Computed values

Task: estimate the PBE result for LiGaO2 in P41212.
Answer: ΔEf -2.02 eV per atom

Q: What does r2SCAN give for body-centered cubic elemental silver (remark: doubtful)?
A: The density of states within about 0.4 eV of the Fermi energy is 0.262 states/eV per atom.